the isolated neutral Mg–Hf diatomic system (lowest-lying state found, classical elastic scattering, repulsive part of the interaction, vs. relative kinetic energy) was studied in scalar-relativistic r²SCAN (remark: not checked against measurements), where its momentum-transfer cross section (at 100 eV) equals 3.81 Å², its momentum-transfer cross section (at 300 eV) equals 2.21 Å², its momentum-transfer cross section (at 1000 eV) equals 1.13 Å² and its momentum-transfer cross section (at 3000 eV) equals 0.567 Å².
Within RPBE//r²SCAN+rVV10, the etch reaction YF3(s) + 2 NH3(g) → YF3(NH3)2(g) of bulk solid YF3 in Pnma (remark: only r2SCAN+rVV10 has a lab check's verdict) is found to have an overall reaction energy per atom removed of 0.72 eV.
SiHCl3 on Ru(0001)-(1×1)-H with H in fcc hollow sites (undissociated, 0.99 molecules/nm²) was studied in rev-vdW-DF2 (remark: not checked against measurements), where its adsorption energy (negative if bound) equals -0.35 eV.
Within r²SCAN+rVV10, the reaction SiHCl* → Si* + HCl(g) (elimination from an adsorbed fragment; the group's Cl leaves with one of its own H atoms) bridging the two atoms of one dimer (Ge and Ge) on otherwise H-covered Si(001)-2×1, with its top layer of Ge (2.36 nm² cell) (remark: not checked against measurements) is found to have an activation barrier of 2.63 eV and a reverse barrier (from the adsorbed products) of 0.30 eV.
A Ga atom (bonded to 4 O; 2.59 Å from the defect) at interstitial H (charge -1; as a hydroxyl; nearest metals Ga at 2.4 Å, Ga at 2.6 Å, Zn at 2.6 Å, In at 2.7 Å and In at 2.8 Å) in amorphous In-Ga-Zn oxide (In:Ga:Zn = 5:1:3) was studied in HSE06 on r²SCAN geometries (remark: such values missed their lab check; a learned potential made the glass; it may ionize in a larger cell; metals trap two of the electrons, and in HSE06 such forms are almost never as stable as charge +1; includes a lasting rearrangement of the glass), where its quadrupole coupling C_Q of ⁷¹Ga equals 15.8 MHz.
An O atom (bonded to 1 In and 2 Zn; 3.23 Å from the defect) at interstitial H (charge -1; as H on metal; nearest metals In at 1.7 Å, In at 3.0 Å, Ga at 3.2 Å, In at 3.3 Å and Zn at 3.6 Å) in InGaZnO4 (amorphous, low density, 4.75 g/cm³) was studied in r2SCAN (remark: not checked against measurements; a learned potential made the glass; usually not the lowest form at this charge; without the cell's charged background, about 0.2 eV higher per unit of positive charge; with the core hole its sign may differ), where its initial-state O 1s binding-energy shift (relative to its element's mean in the defect-free film) equals -0.45 eV and its initial-state O 1s binding-energy shift (relative to the same atom without the defect) equals 0.00 eV.
the surface reaction RhI* → Rh* + I* on the Si-terminated MnP-type RhSi(011) surface (axes b < a < c) was studied in harmonic transition-state theory on r²SCAN+rVV10//rev-vdW-DF2 (remark: the same calculation in rev-vdW-DF2 missed its lab check on barriers), where its log10 of the forward rate constant in s⁻¹ (200 °C) equals 5.9, its log10 of the forward rate constant in s⁻¹ (300 °C) equals 7.2, its log10 of the forward rate constant in s⁻¹ (400 °C) equals 8.1 and its log10 of the backward rate constant in s⁻¹ (300 °C, per site at unit coverages) equals 13.1.
Within HSE06-D3(BJ)//r²SCAN+rVV10, the reaction O-[C5H13O2Si]* + RuCp2 → O-Ru(C5H5)* + [C5H13O2Si]C5H5 (RuCp2 = bis(cyclopentadienyl)ruthenium) at a full inhibitor layer of trimethoxy(propyl)silane (bound by Si(nPr)(OMe)3 + H* → SiC5H13O2* + CH4O; 2.8 per nm²) on amorphous SiO2 with 4.1 OH per nm² (1.45 nm² cell) (remark: not checked against measurements; from a constrained structure, not a true saddle; one patch of a glass that a learned potential made; the slab has a lower form) is found to have a transition-state energy (relative to the separated reactants) of 5.06 eV and an activation barrier (from the adsorbed state) of 5.61 eV.